Calculated properties

Crystal & Symmetry & Case & Method & Result \\
\hline
tetragonal HfS$_{4}$Ti & I$\bar{4}$m2 & (100) biaxial strain, ε = +1% & HSEsol & calculated band gap 0.51 eV \\
monoclinic HfSi$_{4}$Ti$_{2}$Zr & Pm & - & SevenNet-0 (machine-learned potential) & volume 16.3 Å³/atom \\
In2PSb & P3m1 & at 3 GPa & DFT (LDA) & change in volume -4.724 % \\
tetragonal C$_{2}$HfNb & P4/mmm & - & revTPSS & density of states within about 0.2 eV of the Fermi level 0.295 states/eV per atom; mean Fermi velocity 7.094 10⁵ m/s \\
In4Te2SeS & - & sheet & DFT (LDA) & ionization energy 5.83 eV \\
rhombohedral GaIn$_{3}$O$_{6}$ & R3 & - & DFT-HSE06 & calculated smallest direct gap 3.058 eV \\
orthorhombic Al$_{2}$InN$_{5}$Sc$_{2}$ & Immm & +3% [100] uniaxial strain & DFT-PBE & mean electron effective mass 0.67 m_e \\
BiSbIBr5 & - & sheet & HSE06@PBE & calculated band gap 3.19 eV \\